Compound	Case	Theory	Remark	Smallest bond length d(Ru–Al) [Å]	Longest Ru-Al bond distance [Å]	Minimum bond distance r_min(Ru–Ru) [Å]	Longest Ru-Ru bond distance [Å]	Surface–adsorbate Ru–Cl bond length [Å]
bare RuAl(110)	surface Ru atom (bonded to 6 Al and 4 Ru, and to Cl of the adsorbate; 0.1 Å above the adsorbate-free surface's top heavy atom; one of 3 alike) beside reacted GaCl3 (split into ClGa (on Ru) and 2 × Cl (on Al and Ru)), coverage 1.00 per nm²	r2SCAN+rVV10	other products may be lower	2.51	2.67	2.91	3.03	2.49